Computed values

crystal	space group	system	theory	remark	result
polar orthorhombic (Pca21) ZrO2 with Ca on 3.12% of the cation sites and compensating vacancies on 1.56% of the O sites	-	(111) film at +2% biaxial strain, one quasi-random Zr31CaO63 cell, uniform polarization reversal with the polar and spacer layers swapping roles	r2SCAN+rVV10	not checked against measurements	switching barrier 27.3 meV per formula unit; energy of the reversed state relative to the start, with the dopants left in place 11.5 meV per formula unit; spontaneous polarization (half the charge switched along c) 43.9 μC/cm²; spontaneous polarization (normal to the film) 25.0 μC/cm²
(0001) surface of fluorinated α-Al2O3, 10.2 F atoms/nm²	-	ligand transfer F* + SiHCl(CH3)2 → Cl* + SiHF(CH3)2, which hands Cl to a top Al atom (originally bonded to 2 O and 2 F), simulation cell with a 1.37 nm² cross-section parallel to the surface	r2SCAN+rVV10	the starting site has a lower form	Bader charge of the reacting Al atom at the transition state 2.58 e; Bader charge of the reacting F atom at the transition state -0.90 e; Bader charge of the reacting Si atom at the transition state 2.88 e; Bader charge of the reacting Cl atom at the transition state -0.76 e
the gas-phase dissociation AcOMe → OAc + CH3	-	parent molecule: methyl acetate	B2GP-PLYP-D3(BJ)//ωB97X-D3(BJ)	not checked against measurements	bond dissociation energy at 0 K 3.61 eV
bare monoclinic-phase HfO2 (-111) substrate	-	O atom (bonded to C, and to Hf of the surface) of intact adsorbed HCOOH, coverage = 0.76/nm2	r2SCAN on r2SCAN+rVV10 geometries	at best metastable, as a reacted form is lower	Bader charge of O (ground state) -1.28 e; Bader charge of O (with the core hole, counting its charge) -0.73 e; adsorbate's gain of Bader electrons with the core hole (which overstates the charge transfer) 0.32
(2×1)-reconstructed Si(100) surface with each dimer atom capped by a single Cl	-	etch step (*Si)2(*SiCl)SnCl + HCl(g) → (*Si)(*SiCl)SnCl2 + *SiH (HCl breaking the Sn-Si back bond; Sn in place of the reacting Si atom), computational cell spanning 1.18 nm² in the surface plane	transition-state theory on r2SCAN+rVV10	this method missed its lab check on barriers; a higher saddle may lie on the way; a lower path may exist	log10 of the rate of crossing the barrier in s⁻¹ (from the gas at 1 Torr, per free site, 25 °C) -19.0; log10 of the rate of crossing the barrier in s⁻¹ (from the gas at 1 Torr, per free site, 250 °C) -9.6; log10 of the rate of crossing the barrier in s⁻¹ (from the gas at 1 Torr, per free site, 600 °C) -4.5; log10 of the rate constant of crossing the barrier in s⁻¹ (from the adsorbed state, 25 °C) -12.9; log10 of the rate constant of crossing the barrier in s⁻¹ (from the adsorbed state, 250 °C) -2.5
CH3F–NiSi(010) adsorption system (nickel/silicon surface termination, Miller indices in the b < a < c setting)	-	-	r2SCAN+rVV10//rev-vdW-DF2	the same calculation in rev-vdW-DF2 missed its lab check	adsorption energy (negative if bound) -0.28 eV; formation energy (against CH4(g), HF(g) and H2(g)) 0.92 eV
freestanding GaN thin film with (0001) orientation and 2 cation layers derived from the wurtzite structure (P63mc)	-	2×2 lateral supercell (A = 35 Å²), F⁻ anions added on the positive polar face and H⁺ cations on the negative one, 3 per face	r2SCAN+rVV10	not checked against measurements	effective coordination number in cation layer 1 (counted from the polarization's positive face) 4.3; effective coordination number in cation layer 2 (counted from the polarization's positive face) 3.9
amorphous In-Zn oxide (In:Zn = 1:1)	-	O atom (neighbours Zn at 2.03 Å (which has 4 O), In at 2.09 Å (5 O), In at 2.23 Å (6 O); 2.93 Å from the defect) at an O vacancy (charge +1; the missing O was bonded to 3 In; nearest metals In at 1.9 Å, In at 2.1 Å, In at 2.7 Å, Zn at 3.0 Å and Zn at 3.3 Å)	HSE06 on r2SCAN geometries	a learned potential made the glass; this form is never the stable one in HSE06	net s spin on the atom (in its PAW sphere) 0.004 electrons; net p spin on the atom (in its PAW sphere) 0.064 electrons
B2 AgZn	-	-	RPBE	not checked against measurements	product ρλ of resistivity and mean free path (constant mean free path) 8.48 ×10⁻¹⁶ Ω m²
the gas-phase reaction CH3NH2 → CH3 + NH2	-	-	a collision-limit estimate on PBE0-D3(BJ) with Lindemann falloff	not checked against measurements	log10 of an upper bound on the rate constant in s⁻¹ (300 °C, in 100 Pa of N2) -16.0
TaSi2	P6222, no. 180	Co diffusion by exchange with a vacancy, Ta-site substitutional–vacancy pair, vacancy also on the Ta site	PBEsol on r2SCAN geometries	not checked against measurements; an upper bound; a lower path may be missing; activation energies built on it missed their lab check	migration barrier (along [001]) 5.28 eV; upper bound on the migration barrier (in all three dimensions) 5.50 eV; top of the highest hop in which the guest moves (above the lowest guest-vacancy pair) 3.10 eV
SiC	F-43m	P on C's site at the intrinsic stacking fault on (111), charge +1, relative to its site in the bulk on the polar fault's lower-energy side	r2SCAN (VASP)	not checked against measurements; uncertain by about 0.01 eV from the potential step across the fault	site energy (0.3 Å from the fault's middle towards the anion face, in hexagonal stacking) 0.151 eV; site energy (2.2 Å from the fault's middle towards the cation face, in hexagonal stacking) 0.006 eV; site energy (2.8 Å from the fault's middle towards the anion face, in cubic stacking) 0.236 eV; site energy (4.7 Å from the fault's middle towards the cation face, in cubic stacking) -0.034 eV; site energy (12.3 Å from the fault's middle towards the cation face, in cubic stacking) -0.002 eV
Al vacancy on Al/Y-terminated C15 Al2Y(110)	-	most stable termination, unreconstructed	RPBE	the same calculation in r2SCAN missed its lab check on pure metals' adatoms; its lowest form is Y vacancy plus Y on Al's site; a lower path may exist; uses lower magnetic states in which it wasn't relaxed; this ideal face wouldn't be stable in equilibrium	migration barrier (across [-110]) 3.51 eV; activation energy of diffusion, formation plus migration (across [-110], stoichiometric crystal at 300 °C) 3.99 eV; migration barrier counted from the lowest metastable state on its path (across [-110]) 3.23 eV
(2×2) phase of fcc-site O on Ir(111) at 1/4 ML coverage	-	surface Ir atom (bonded to 9 Ir, and to Cl of the adsorbate; 1.2 Å below the adsorbate-free surface's top heavy atom) beside intact adsorbed Cl2, coverage = 0.98/nm2	r2SCAN+rVV10	at best metastable, as a reacted form is lower	shortest bond length Ir-Ir 2.72 Å; longest bond length Ir-Ir 2.74 Å; bond length Ir-Cl (to the adsorbate) 2.29 Å
CH4 on clean Ni(111)	-	1.20 intact molecules per nm²	r2SCAN+rVV10	-	deformation energy of the surface 0.00 eV; deformation energy of the adsorbate 0.00 eV; interaction energy of the deformed adsorbate and surface -0.17 eV; nonlocal dispersion term of the adsorption energy -0.12 eV; zero-point energy change on adsorption 0.01 eV; highest harmonic wavenumber of the adsorbate 3133 cm-1
the reaction CH2CHCH(CH2)O* + O* → CH2CH(O)CHCH* + OH* on Mo(110)	-	-	harmonic transition-state theory on r2SCAN+rVV10//rev-vdW-DF2	the same calculation in rev-vdW-DF2 missed its lab check on barriers	log10 of the forward rate constant in s⁻¹ (200 °C, per site at unit coverages) 1.0; log10 of the forward rate constant in s⁻¹ (300 °C, per site at unit coverages) 3.2; log10 of the forward rate constant in s⁻¹ (400 °C, per site at unit coverages) 4.7; log10 of the backward rate constant in s⁻¹ (300 °C, per site at unit coverages) 7.2
CoAl	Pm-3m	B migration by the interstitial mechanism	r2SCAN+rVV10 on rescaled r2SCAN geometries	not checked against measurements; run without spin, though r2SCAN would give the crystal moments	migration barrier for diffusion in three dimensions (without zero-point energy) 0.85 eV; migration barrier for diffusion in three dimensions (with zero-point energy from r2SCAN) 0.81 eV
H-passivated Si(110)	-	reaction H* + H* → H2(g) (recombinative desorption) at two top atoms that surface each other across a trough (Ge-H and Ge-H), cell cross-section 1.25 nm² parallel to the surface	RPBE//r2SCAN+rVV10	not checked against measurements	reaction energy (to the separated products) 1.42 eV; reaction energy (to the adsorbed products, before desorption) 1.42 eV; desorption energy of the gaseous product -0.01 eV
gas-phase dissociative ionization e⁻ + Mn(iPr-amd) → Mn⁺ + iPr-amd + 2 e⁻	-	iPr-amd: N,N'-diisopropylacetamidinato	ωB97M-V//ωB97X-D3(BJ)	not checked against measurements	thermochemical threshold energy at 0 K 10.11 eV
Σ43 (335)[1-10] symmetric tilt grain boundary in fluorite CoSi2	-	-	r²SCAN	not checked against measurements	grain boundary energy 1.185 J/m²; excess volume per area 0.10 Å
gas-phase dissociative attachment (e + ZnH(SH) → SH⁻ + ZnH)	-	-	PBE0-D3(BJ)//ωB97X-D3(BJ)	not checked against measurements	thermochemical threshold energy at 0 K 1.41 eV
gas-phase reaction Sb(NCO)3 → Sb(NCO)2 + NCO	-	-	PBE0-D3(BJ)	-	Sb-N distance to the leaving ligand in the reactant 2.021 Å; total Wiberg-Mayer bond order to the leaving ligand 0.73; relaxed force constant of the bond that breaks 246 N/m; Bader charge on the leaving ligand in the reactant -0.63 e; electronic dissociation energy to unrelaxed fragments 342 kJ/mol
amorphous Ga2O3	-	one He atom, at one cell's lowest site, centred 2.72 Å from the nearest atom of the undisturbed glass, closest contact He to O 2.76 Å, at rest	r2SCAN+rVV10	a learned potential made the glass	harmonic wavenumber of the guest with the glass held still (highest mode) 210 cm-1; harmonic wavenumber of the guest with the glass held still (2nd highest mode) 170 cm-1; harmonic wavenumber of the guest with the glass held still (3rd highest mode) 110 cm-1
methylated a-SiO2 slab modeling SiOCH, bearing 2.8 Si-CH3 groups and 1.4 OH groups per nm²	-	reaction O-H* + Si2H6 → O-SiH3* + SiH4, 1.45 nm² supercell, gas pressure 10 Pa	transition-state theory on ωB97M-V//r2SCAN+rVV10	r2SCAN+rVV10 missed its lab check on sticking probabilities; one patch of a glass that a learned potential made; the slab may have a lower form; with estimated vibrations	log10 of the rate constant of the reaction from the adsorbed state in s⁻¹ (250 °C) -6.2
pristine Ru(0001)	-	reaction Ru(C6H6)(chd) → C12H13Ru* + H* (by C-H scission; Ru(C6H6)(chd) = (benzene)(1,3-cyclohexadiene)ruthenium) at a full inhibitor layer of acetylacetone (enol) (bound by Hacac → C5H7O2* + ½ H2; 2.5 per nm²), less one molecule per cell,, 1.57 nm² supercell, gas pressure 10 Pa	transition-state theory on r2SCAN+rVV10	not checked against measurements; a spectator ligand has slipped on or left its metal; with estimated vibrations	Arrhenius activation energy of the reaction from the adsorbed state (250 °C) 0.81 eV; log10 of the prefactor of the reaction from the adsorbed state in s⁻¹ (250 °C) 12.9; log10 of the rate constant of the reaction from the adsorbed state in s⁻¹ (250 °C) 5.1; log10 of the reverse rate constant in s⁻¹ (250 °C) 7.2; log10 of the reaction probability per collision (250 °C) -4.4
gaseous ZnMe2(PMe3)	-	name: dimethyl(trimethylphosphine)zinc	binary-encounter-Bethe (BEB) theory on Hartree-Fock orbitals with an ωB97M-V threshold	not checked against measurements	total electron-impact ionization cross section at 70 eV 21.4 Å²; total electron-impact ionization cross section at 100 eV 20.8 Å²; total electron-impact ionization cross section at 200 eV 16.6 Å²; total electron-impact ionization cross section at 500 eV 9.92 Å²; total electron-impact ionization cross section at 1000 eV 6.11 Å²
Pt(111) with one top-layer Pt atom replaced by Sn	-	-	rev-vdW-DF2	this method missed its lab check on pure metals	substitution energy (Sn taken from solid α-Sn, Pt returned to solid Pt) -2.17 eV; segregation energy (from the like site 4.6 Å deep, negative if this site is favored) -0.89 eV
electron-impact fragmentation of GeCl3 gas into the cation GeCl2⁺ and the atomic anion Cl⁻	-	-	PBE0-D3(BJ)//ωB97X-D3(BJ)	not checked against measurements	thermochemical threshold energy at 0 K 8.54 eV
the aqueous cleavage of the Zr-O bond of Zr(OH)3-OZr(OH)3 (a cluster model of ZrO2) by Cl⁻	-	3 further explicit waters, etchant at 1 mol/L, a path on which the metal first binds the new group	ωB97M-V/C-PCM//B3LYP-D4	this method missed its lab check; the change with temperature is unreliable; the metal has fewer neighbors than in many solids, so may react far more easily than its film; the metal may hold too few waters; ωB97M-V's barriers on metals are below measured ones; forms with a further bridge, which can be much lower, were left out	log10 of the Eyring rate per bond in s⁻¹ (80 °C, 1 mol/L of etchant) 3.7
β-Si3N4	P63/m	C on Si's site next to O on N's site, charge -1, C1 symmetry	r²SCAN	-	mean distance from C to 3 N neighbours (for the defect's C) 1.520 Å; mean distance from O to 2 Si neighbours (for the defect's O) 1.635 Å; net spin moment 0 μB
aqueous 1:1 reaction of [Au(H2O)4]³⁺ with the C3H2O4²⁻ anion yielding [Au(C3H3O4)(OH)(H2O)2]⁺ plus H2O	-	ligand, in any protonation state: malonate	PBE0-D3(BJ)/SMD//B3LYP-D4 with 12 explicit outer waters	the same calculation in ωB97M-V/SMD missed its lab check; the method's mean absolute error on like measurements is 2.2 log units	log10 of the binding constant at 25 °C 14.1
the gas-phase reaction [Y(NHMe)3]2 → 2 Y(NHMe)3	-	-	ωB97M-V//PBE0-D3(BJ)	not checked against measurements	dissociation enthalpy at 298 K 249.3 kJ/mol; Gibbs energy of reaction at 298 K and 1 bar 195 kJ/mol; Gibbs energy of reaction at 500 K and 1 bar 154 kJ/mol; Gibbs energy of reaction at 700 K and 1 bar 114 kJ/mol